First-principles data

When a recoiling B atom in BN (boron nitride) (space group #216) (bonded to 4 N, 184-atom cell at 0 K, kicked about 3° off [100], 53° from pointing at a bonded neighbour, on a line that passes 0.2 Å from the B atom 3.6 Å ahead) is calculated with r2SCAN molecular dynamics (remark: not checked against measurements; from the kinematics of one head-on collision with a free atom), the minimum Xe ion energy to give the threshold recoil (for any lasting damage) is 122 eV and the minimum electron energy to give the threshold recoil (for any lasting damage) is 147 keV.